First-principles data

monoclinic hafnia (space group P21/c), point defect Pb(Hf), charge -1, spin 1/2, about C1 symmetry, nucleus: O with 3 Hf at 2.08 to 2.21 Å and 1 Pb at 2.40 Å, 2.4 Å from the atom with the most spin | r²SCAN on HSE06 geometries (remark: this charge is never the stable one) | CQ(¹⁷O): -1.27 MHz | N↑ − N↓ in the atom's Voronoi cell: 0.060 electrons
monoclinic ZrO2 (space group P21/c), Nb on Zr's site next to Y on Zr's site, charge -1, spin 1/2, about C1 symmetry, nucleus: O with 3 Zr at 2.12 to 2.29 Å and 1 Nb at 2.20 Å, 2.2 Å from the atom with the most spin | HSE (remark: the sign means little, as η is near 1) | CQ(¹⁷O): -1.12 MHz | asymmetry parameter of the electric-field-gradient (EFG) tensor: 0.92